At the HISS level, a near-interface C dangling bond backed by three Si, SiO2 on the polar faces of 4H-SiC, model 2 (0.8 Å into the 4H-SiC from interface 2, the C face, (000-1), of 4H-SiC against SiO2, total charge 0, reaction: C• + H2 → C-H + H) (remark: one path at one site in one model; the same calculation in HSE06 missed its lab check) shows a forward barrier of 0.49 eV, a reverse barrier of 0.53 eV and a reaction energy (final less initial state) of -0.04 eV. According to r2SCAN meta-GGA, a Si•(O₂Si) dangling bond near the Si(110)/SiO2 boundary (1.4 Å into the amorphous SiO2 from interface 1, total charge +1, reaction: Si-H + H on an anion → bare Si + H2) (remark: one path at one site in one model; the same calculation in HSE06 missed its lab check) has a forward barrier of 0.33 eV, a reverse barrier of 0.31 eV and a reaction energy (final less initial state) of 0.02 eV. According to r²SCAN+rVV10, a Si dangling bond (backed by two N and one O) near the interface of Si4O5N2 on Si(001) (4.1 Å into the amorphous Si4O5N2 from interface 1, total charge 0, reaction: Si-F + H2O → Si-OH + HF) (remark: one path at one site in one model; an end point may not be fully relaxed; not checked against measurements) has a forward barrier of 1.73 eV. At the HISS level, regular O site near the interface between amorphous InGa3Zn2O8 and amorphous Al2O3 on top of it (1.6 Å into the amorphous InGa3Zn2O8 from interface 2, total charge +1, reaction: O-H → H on another O, sought towards the channel's middle) (remark: one path at one site in one model; not checked against measurements) shows a forward barrier of 0.69 eV. According to r2SCAN meta-GGA, a near-interface Si dangling bond with two Si and one O back-bonds at SiO2 on Si-strained Si0.75Ge0.25(001) (0.7 Å into the Si0.75Ge0.25 from interface 2, total charge +1, reaction: Si-H + H in a bond of the channel → bare Si + H2) (remark: one path at one site in one model; the H2 is bound to the site; the same calculation in HSE06 missed its lab check) has a forward barrier of 0.99 eV, a reverse barrier of 0.57 eV and a reaction energy (final less initial state) of 0.43 eV.